Computed values

gaseous SiF3(OSiH3), name: trifluoro(siloxy)silane
functional: B2GP-PLYP-D3(BJ)//ωB97X-D3(BJ)
remark: not checked against measurements; the ion is at best metastable
adiabatic electron affinity (AEA): -0.62 eV
VDE of the anion: 2.03 eV

gaseous AsCl(SH), name: chloro(sulfanyl)arsenic
functional: ωB97M-V//ωB97X-D3(BJ)
remark: not checked against measurements
adiabatic electron affinity (AEA): 1.83 eV

gaseous CF3NF2, name: pentafluoromethylamine
functional: CCSD(T)//ωB97X-D3(BJ)
remark: not checked against measurements
adiabatic EA with a considerably stretched optimized anion: 1.56 eV
VDE at the anion's greatly elongated equilibrium geometry: 3.68 eV

gaseous Si(NiPr2), name: (diisopropylamido)silicon
functional: PBE0-D3(BJ)//ωB97X-D3(BJ)
remark: not checked against measurements; a ground state's spin is unsure; more diffuse functions might bind the anion more
adiabatic electron affinity (AEA): 0.22 eV
VDE of the anion: 0.30 eV

gaseous CH3OCF2CFCF3
functional: ωB97M-V//ωB97X-D3(BJ)
remark: not checked against measurements
adiabatic electron affinity (AEA): 2.28 eV

gaseous SnH3(SiMe3), name: trihydrido(trimethylsilyl)tin
functional: ωB97M-V//ωB97X-D3(BJ)
remark: not checked against measurements; the ion is at best metastable
adiabatic electron affinity (AEA): -0.43 eV
VDE of the anion: 0.83 eV

gaseous InMe2(NHMe2), name: (dimethylamine)dimethylindium
functional: ωB97M-V//ωB97X-D3(BJ)
remark: not checked against measurements
EA (adiabatic, anion made up of loosely associated fragments): 0.83 eV

gaseous Si(iBu)F2, name: difluoro(isobutyl)silicon
functional: ωB97M-V//ωB97X-D3(BJ)
adiabatic electron affinity (AEA): 1.79 eV

gaseous SnCl(OiPr), name: chloro(isopropoxo)tin
functional: ωB97M-V//ωB97X-D3(BJ)
remark: not checked against measurements
adiabatic electron affinity (AEA): 1.12 eV

gaseous P2H4, name: diphosphane
functional: CCSD(T)//ωB97X-D3(BJ)
remark: not checked against measurements; the ion is at best metastable
adiabatic electron affinity (AEA): -0.31 eV
VDE of the anion: 0.63 eV

gaseous MoCl, name: molybdenum monochloride
functional: PBE0-D3(BJ)//ωB97X-D3(BJ)
remark: not checked against measurements; a ground state's spin is unsure
adiabatic electron affinity (AEA): 1.14 eV
VDE of the anion: 1.35 eV

gaseous HfCp2(OH)2, name: bis(cyclopentadienyl)dihydroxohafnium
functional: PBE0-D3(BJ)//ωB97X-D3(BJ)
remark: not checked against measurements; more diffuse functions might bind the anion more; the ion is at best metastable
adiabatic electron affinity (AEA): -0.42 eV
VDE of the anion: 0.27 eV

gaseous WF4(OEt), name: ethoxotetrafluorotungsten
functional: ωB97M-V//ωB97X-D3(BJ)
remark: not checked against measurements
adiabatic electron affinity (AEA): 1.78 eV

gaseous CF2CCH
functional: ωB97M-V//ωB97X-D3(BJ)
remark: not checked against measurements
adiabatic electron affinity (AEA): 1.17 eV

gaseous Ni(PF3), name: (trifluorophosphine)nickel
functional: CCSD(T)//ωB97X-D3(BJ)
remark: not checked against measurements; spin-contaminated
adiabatic electron affinity (AEA): 0.67 eV
VDE of the anion: 0.80 eV

gaseous Ni(O2CH), name: (formato)nickel
functional: B2GP-PLYP-D3(BJ)//ωB97X-D3(BJ)
remark: not checked against measurements; a ground state's spin is unsure
adiabatic electron affinity (AEA): 0.89 eV
VDE of the anion: 1.34 eV